Simulation summary

r2SCAN meta-GGA gives an O atom (bonded to 1 In, 1 Ga and 2 Zn; to 1 In, 1 Ga and 1 Zn without the defect; 2.92 Å from the defect) at an O vacancy (charge 0; the missing O was bonded to 1 In, 1 Ga and 2 Zn; nearest metals Ga at 1.5 Å, Zn at 1.8 Å, In at 2.3 Å, Zn at 2.6 Å and Ga at 3.4 Å) in amorphous InGaZnO4 generated with a cooling rate of 270 K/ps (remark: not checked against measurements; a learned potential made the glass; the structure isn't a minimum in HSE06; includes a lasting rearrangement of the glass; with the core hole its sign may differ) an initial-state chemical shift of the O 1s binding energy from its mean in the defect-free film of -0.16 eV and an initial-state chemical shift of the O 1s XPS binding energy from the same atom's defect-free value of 0.41 eV.
r2SCAN meta-GGA gives an O atom (bonded to 2 In, 1 Ga and 1 Zn; 2.48 Å from the defect) at interstitial H (charge -1; as a hydroxyl; nearest metals In at 2.6 Å, Ga at 2.7 Å, In at 2.7 Å, In at 2.7 Å and In at 2.8 Å) in amorphous indium gallium zinc oxide with an atomic ratio of In:Ga:Zn = 10:1:1 (remark: not checked against measurements; a learned potential made the glass; it may ionize in a larger cell; metals trap two of the electrons, and in HSE06 such forms are almost never as stable as charge +1; without the cell's charged background, about 0.2 eV higher per unit of positive charge; with the core hole its sign may differ) an initial-state chemical shift of the O 1s binding energy from its mean in the defect-free film of 0.14 eV and an initial-state chemical shift of the O 1s XPS binding energy from the same atom's defect-free value of 0.20 eV.
r2SCAN meta-GGA gives an O atom (bonded to 2 In and 1 Ga; to 3 In and 1 Ga without the defect; 2.60 Å from the defect) at an O vacancy holding one H (charge +1; as H on metal; the missing O was bonded to 2 In and 1 Ga; nearest metals Ga at 1.8 Å, In at 2.6 Å, In at 2.6 Å, Ga at 2.9 Å and In at 3.6 Å) in amorphous In-Ga-O with In:Ga = 3:1 (remark: not checked against measurements; a learned potential made the glass; without the cell's charged background, about 0.2 eV higher per unit of positive charge; with the core hole its sign may differ) an initial-state chemical shift of the O 1s binding energy from its mean in the defect-free film of 0.29 eV and an initial-state chemical shift of the O 1s XPS binding energy from the same atom's defect-free value of 0.01 eV.
r2SCAN meta-GGA predicts that an O atom (bonded to 1 In and 2 Ga; 3.79 Å from the defect) at an O vacancy (charge 0; the missing O was bonded to 2 Ga and 1 Zn; nearest metals Zn at 1.6 Å, Ga at 1.6 Å, Ga at 1.6 Å, Ga at 3.1 Å and Ga at 3.3 Å) in amorphous indium gallium zinc oxide with an atomic ratio of In:Ga:Zn = 1:2:1 (remark: not checked against measurements; a learned potential made the glass; with the core hole its sign may differ) has an initial-state chemical shift of the O 1s binding energy from its mean in the defect-free film of 0.20 eV and an initial-state chemical shift of the O 1s XPS binding energy from the same atom's defect-free value of -0.04 eV.
r2SCAN meta-GGA predicts that an O atom (bonded to 3 In and 1 Ga; 2.87 Å from the defect) at interstitial H (charge -1; as H on metal; nearest metals In at 1.8 Å, Ga at 1.9 Å, Ga at 3.2 Å, In at 3.3 Å and Ga at 3.7 Å) in amorphous In-Ga-O with In:Ga = 1:2 (remark: not checked against measurements; a learned potential made the glass; usually not the lowest form at this charge; without the cell's charged background, about 0.2 eV higher per unit of positive charge; with the core hole its sign may differ) has an initial-state chemical shift of the O 1s binding energy from its mean in the defect-free film of 0.14 eV and an initial-state chemical shift of the O 1s XPS binding energy from the same atom's defect-free value of -0.21 eV.
r2SCAN meta-GGA gives an O atom (bonded to 1 In, 1 Ga and 1 Zn; 3.55 Å from the defect) at interstitial H (charge +1; as a hydroxyl; nearest metals Zn at 2.4 Å, Zn at 2.4 Å, In at 2.7 Å, In at 3.4 Å and Ga at 3.5 Å) in amorphous indium gallium zinc oxide with an atomic ratio of In:Ga:Zn = 2:2:1 (remark: not checked against measurements; a learned potential made the glass; without the cell's charged background, about 0.2 eV higher per unit of positive charge; with the core hole its sign may differ) an initial-state chemical shift of the O 1s binding energy from its mean in the defect-free film of 0.15 eV and an initial-state chemical shift of the O 1s XPS binding energy from the same atom's defect-free value of 0.17 eV.
r2SCAN meta-GGA predicts that an O atom (bonded to 1 In and 2 Ga; 3.94 Å from the defect) at an O vacancy (charge 0; the missing O was bonded to 1 Ga and 3 Zn; nearest metals Zn at 1.4 Å, Ga at 1.6 Å, Zn at 2.0 Å, Zn at 2.0 Å and Ga at 3.1 Å) in amorphous indium gallium zinc oxide with an atomic ratio of In:Ga:Zn = 1:3:2 (remark: not checked against measurements; a learned potential made the glass; with the core hole its sign may differ) has an initial-state chemical shift of the O 1s binding energy from its mean in the defect-free film of 0.04 eV and an initial-state chemical shift of the O 1s XPS binding energy from the same atom's defect-free value of 0.03 eV.
r2SCAN meta-GGA gives an O atom (bonded to 2 In, 1 Ga and 1 Zn; 3.04 Å from the defect) at an O vacancy holding two H (charge +2; as one H on metal and a hydroxyl; the missing O was bonded to 2 In, 1 Ga and 1 Zn; nearest metals In at 1.6 Å, Ga at 2.4 Å, In at 2.5 Å, Zn at 2.8 Å and In at 3.7 Å) in amorphous In-Ga-Zn oxide (In:Ga:Zn = 4:1:1) (remark: not checked against measurements; a learned potential made the glass; without the cell's charged background, about 0.2 eV higher per unit of positive charge; with the core hole its sign may differ) an initial-state chemical shift of the O 1s binding energy from its mean in the defect-free film of 0.17 eV and an initial-state chemical shift of the O 1s XPS binding energy from the same atom's defect-free value of -0.02 eV.